Formula & Symmetry & System & Theory & Result & measured \\
\hline
rutile tin dioxide(100) surface & - & 11.9 Å thick & HSE06@PBE & calculated E_gap 2.9 eV & bulk SnO2 (rutile, P42/mnm): band gap = 3.7 eV \\
Al7InP4As2Sb2 & Cm, #8 & - & GGA-PBEsol & hole effective mass (harmonic mean over directions) 0.260 m_e; E_mix (ref. In4P2AsSb and Al4P2AsSb, both Pm) 4.453 meV per atom & - \\
HfZrSe4 & P2/c & sheet, 2 layers & PET-OMAD-S+D3(BJ) (machine-learned potential) & cleavage energy 0.8 J/m² & - \\
Ga2SbBi & I-42d, #122 & - & GGA-PBE & a-axis lattice constant 6.324 Å; unit-cell parameter c 12.64 Å; ρ_calc 6.179 g/cm3; average nearest-neighbour interatomic distance 2.720 Å; smallest interatomic separation 2.701 Å & - \\
ScNbB2 & Pmn21 & - & GGA-PBE & volume 12 A^3/atom & - \\
CoMnP2 & - & (010)-oriented film, approximately 10 Å thick, indexed in the ordered unit cell, with As on the outermost P sites & GGA-PBEsol & near-Fermi-level density of states (DOS, window half-width ≈ 0.2 eV) 0.747 states/eV per atom; spin polarisation in the vicinity of the Fermi level -2.74 %; max. atomic spin moment ms 2.342 Bohr magnetons & - \\
ZrSeTe & P3m1 & - & r2SCAN meta-GGA & calculated E_gap 0.0 eV & - \\
Cs2SnBr2I4 & I4/mmm & Te substituting for Br, 1 in 8 & PET-OMat-S (machine-learned potential) & substitutional energy 2.2 eV & - \\